First-principles data

[r2SCAN with semicore states] a-GaZnO (Ga:Zn = 5:1), Zn atom (bonded to 4 O at 1.95 to 2.00 Å), defect-free, quenched sample 8 (remark: such values missed their lab check; a learned potential made the glass): quadrupole coupling C_Q of ⁶⁷Zn = 13.6 MHz
[HSE06 on r2SCAN+rVV10 geometries] barium-doped Hf0.5Zr0.5O2 in the polar Pca2_1 phase, Ba on 3.12% of cation sites with compensating V_O on 1.56% of O sites, clamped to the polar phase's (111) plane at -2% biaxial strain, in its own lowest orientation, one quasi-random Zr16Hf15BaO63 cell (remark: not checked against measurements): calculated band gap (counting any defect levels) = 5.41 eV